DFT results

At the r2SCAN+rVV10 level, an N atom (bonded to H and 2 C, and to Ru of the surface) of intact adsorbed imidazole on clean (0001) surface of ruthenium (coverage 0.99 per nm²) shows a bond length d(N-H) of 1.01 angstrom, a shortest N–C bond length of 1.44 angstrom, a longest N-C bond distance of 1.46 angstrom, a N(adsorbate)-Ru(surface) bond distance of 2.15 angstrom and a vertical distance above the highest heavy atom of the adsorbate-free surface of 2.1 angstrom.
According to r2SCAN+rVV10, a surface N atom (bonded to H and Si, and to Hf of the adsorbate; accepting an H bond from N; 0.1 Å above the adsorbate-free surface's top heavy atom) beside the adsorbed product of the step N-H* + Hf(OtBu)4 → N-Hf(OtBu)3* + tBuOH on β-Si3N4(0001) slab terminated by 6.0 NH2 and 6.0 NH per square nanometer of surface (coverage 0.67 per nm²) (remark: the product may have lower forms) has a bond length d(N-H) of 1.01 angstrom, a bond length d(N-Si) of 1.71 angstrom, a d(N–Hf_ads) of 2.11 angstrom and a length of the hydrogen bond accepted from nitrogen, measured between H and the acceptor of 2.21 angstrom.
According to r2SCAN+rVV10, an N atom (in C7H20NSi, which has no bond to the surface; bonded to H, 2 C and Si; donating an H bond to O) of reacted SiMe3(NEt2) (turned into C7H20NSi (with H from the slab, with no bond to the surface)) on amorphous SiO2 surface with OH at an areal density of 4.1 nm⁻² (coverage 0.69 per nm²) (remark: one small patch, and a learned potential made the glass; the surface is metastable, as it has a lower form; other products may be lower) has a bond length d(N-H) of 1.12 angstrom, a shortest N–C bond length of 1.49 angstrom, a longest N-C bond distance of 1.50 angstrom, a bond length d(N-Si) of 1.85 angstrom, a r(H···O) as hydrogen-bond donor of 1.44 angstrom and a vertical distance above the highest heavy atom of the adsorbate-free surface of 1.4 angstrom.
At the r2SCAN+rVV10 level, an N atom (bonded to 2 H and N, and to Al of the surface) of intact adsorbed N2H4 on amorphous Al2O3 surface with OH at an areal density of 7.2 nm⁻² (coverage 0.90 per nm²) (remark: one small patch, and a learned potential made the glass; the surface is metastable, as it has a lower form) shows a bond length d(N-H) of 1.02 angstrom, a N-N bond distance of 1.44 angstrom, a N(adsorbate)-Al(surface) bond distance of 2.07 angstrom and a vertical distance above the highest heavy atom of the adsorbate-free surface of 0.0 angstrom.
According to r2SCAN+rVV10, an N atom (bonded to H and 2 C; donating an H bond to O) of intact adsorbed pyrrole on (-111)-oriented monoclinic HfO2 after surface hydroxylation (2.3 × 10¹⁴ terminal and 2.3 × 10¹⁴ bridging OH groups/cm²) (coverage 0.76 per nm²) has a bond length d(N-H) of 1.03 angstrom, a shortest N–C bond length of 1.35 angstrom, a longest N-C bond distance of 1.38 angstrom, a r(H···O) as hydrogen-bond donor of 1.79 angstrom and a vertical distance above the highest heavy atom of the adsorbate-free surface of 1.2 angstrom.
At the r2SCAN+rVV10 level, an N atom (in C6H19N2Si, which has no bond to the surface; bonded to H, 2 C and Si; donating an H bond to O) of reacted SiMe2(NMe2)2 (turned into C6H19N2Si (with H from the slab, with no bond to the surface)) on TiN(111) covered by 2/3 ML O + 1/3 ML OH, both on the N sites that continue the bulk lattice (coverage 1.08 per nm²) (remark: an idealized termination; other products may be lower) shows a bond length d(N-H) of 1.10 angstrom, a bond length d(N-C) of 1.49 angstrom, a bond length d(N-Si) of 1.85 angstrom, a r(H···O) as hydrogen-bond donor of 1.50 angstrom and a vertical distance above the highest heavy atom of the adsorbate-free surface of 2.5 angstrom.
According to r2SCAN+rVV10, a surface N atom (bonded to 2 H and N; accepting an H bond from N, donating an H bond to F; 1.1 Å above the adsorbate-free surface's top heavy atom) beside reacted F2 (split into HF (with H from the slab, with no bond to the surface) and F (on Al)) on AlN(0001) with 0.75 ML NH2 and 0.25 ML NH3 together capping every top Al atom (coverage 1.00 per nm²) (remark: the slab has an unscreened polarization field; other products may be lower) has a bond length d(N-H) of 1.01 angstrom, a N-N bond distance of 1.45 angstrom, a r(H···F) as hydrogen-bond donor of 1.96 angstrom and a length of the hydrogen bond accepted from nitrogen, measured between H and the acceptor of 2.00 angstrom.